We ran optPBE-vdW on Ta2Ni3(1 1 0) surface [P4/nmm] (4.4 Å thick layer) (remark: doubtful: it includes the strain energy of another functional's geometry) and found that its surface energy is 2.21 J/m².